(100) Sc5Co surface [C2/m, monoclinic], d_slab = 20.3 Å by r2SCAN meta-GGA => mean nearest-neighbour distance 2.754 angstrom, slab thickness between the outermost nuclei 18.55 angstrom, minimum interatomic distance 2.578 angstrom
(100) Sc2CuGa2 surface [P4/mbm, tetragonal], d_slab = 9.7 Å by r2SCAN meta-GGA => mean nearest-neighbour distance 2.608 angstrom, slab thickness between the outermost nuclei 8.597 angstrom, minimum interatomic distance 2.453 angstrom
Ru3Ga2Al [Cmmm], (100) surface, 4.2 Å film by r2SCAN meta-GGA => mean nearest-neighbour distance 2.467 angstrom, slab thickness between the outermost nuclei 2.972 angstrom, minimum interatomic distance 2.384 angstrom
(10-10) Y3PTe2 surface [P-3m1, trigonal], d_slab = 7.1 Å by r2SCAN meta-GGA => mean nearest-neighbour distance 2.864 angstrom, slab thickness between the outermost nuclei 6.454 angstrom, minimum interatomic distance 2.731 angstrom
Au7Ag2 [P-31m], (10-10) surface, 8.6 Å film by r2SCAN meta-GGA => mean nearest-neighbour distance 2.814 angstrom, slab thickness between the outermost nuclei 7.215 angstrom, minimum interatomic distance 2.788 angstrom
(11-20) BaZnGa surface [P63/mmc, hexagonal], d_slab = 6.5 Å by r2SCAN meta-GGA => mean nearest-neighbour distance 2.802 angstrom, slab thickness between the outermost nuclei 4.487 angstrom, minimum interatomic distance 2.413 angstrom
(11-20) Ru5Co2 surface [R-3m, rhombohedral], d_slab = 6.6 Å by DFT (PBEsol) => mean nearest-neighbour distance 2.462 angstrom, slab thickness between the outermost nuclei 5.098 angstrom, minimum interatomic distance 2.308 angstrom
(001) Pt2Pd8Sn surface [C2/m, monoclinic], d_slab = 11.9 Å by r2SCAN meta-GGA => mean nearest-neighbour distance 2.706 angstrom, slab thickness between the outermost nuclei 11.20 angstrom, minimum interatomic distance 2.645 angstrom
(100) Sc5NO5 surface [C2/m, monoclinic], d_slab = 14.0 Å by r2SCAN meta-GGA => mean nearest-neighbour distance 2.111 angstrom, slab thickness between the outermost nuclei 12.58 angstrom, minimum interatomic distance 1.993 angstrom
CaAgGa4 [C2/m], (001) surface, 15.5 Å film by r2SCAN meta-GGA => mean nearest-neighbour distance 2.643 angstrom, slab thickness between the outermost nuclei 14.74 angstrom, minimum interatomic distance 2.500 angstrom
(101) Hf5AlPb2 surface [I4/mcm, tetragonal], d_slab = 4.9 Å by r2SCAN meta-GGA => mean nearest-neighbour distance 2.869 angstrom, slab thickness between the outermost nuclei 3.782 angstrom, minimum interatomic distance 2.649 angstrom
(100) Ba2CoB2O6 surface [C2/m, monoclinic], d_slab = 4.2 Å by HSE06 hybrid DFT (remark: not the ground state) => mean nearest-neighbour distance 1.682 angstrom, slab thickness between the outermost nuclei 3.768 angstrom, minimum interatomic distance 1.359 angstrom